First-principles data

Within DFT-PBE, ScAl3O6 (R3, no. 146) is found to have a formation enthalpy of -3.07 eV per atom.
Within r2SCAN+rVV10, Ti2CS2 (I4/mmm, no. 139) (cell parameters taken from Hf2CS2) is found to have a near-Fermi-level density of states (DOS, window half-width ≈ 0.2 eV) of 0.357 states/eV per atom.
Pb3Si (P3m1, no. 156) was studied in PET-OMat-S (machine-learned potential) (remark: doubtful: it relaxed to a cell whose proportions differ from the given one's by over 8%), where its formation enthalpy equals 0.40 eV per atom.
Ga3AlP3As (Cm, no. 8) (+3% isotropic strain within the (001) plane) was studied in GFN1-xTB (tight binding), where its total energy per atom referenced to zero strain equals 13.96 meV/atom and its average of the two in-plane principal stresses (tension taken as positive) equals 3.226 GPa.
Experiment gives PbS (Fm-3m) a bulk modulus of 59.3 GPa (galena). Within r2SCAN+rVV10, galena (PbS) (Fm-3m, no. 225) is found to have a bulk modulus of 61 GPa.
Ta2Mo2GeSi7 (P4mm, no. 99) was studied in LAK, where its near-Fermi-level density of states (DOS, window half-width ≈ 0.4 eV) equals 0.219 states/eV per atom.
Within DFT-r2SCAN, La2NiSiO6 (P4/mmm, no. 123) (remark: not the ground state; doubtful) is found to have a formation enthalpy of -2.94 eV per atom.
Within DFT-PBE, B2 AuZn (+1% isotropic strain within the (001) plane) is found to have a near-Fermi-level density of states (DOS, window half-width ≈ 0.2 eV) of 0.244 states/eV per atom, a mean carrier speed at the Fermi energy of 14.54 10⁵ m/s, a total energy per atom referenced to zero strain of -1.049 meV/atom and an average of the two in-plane principal stresses (tension taken as positive) of -0.140 GPa.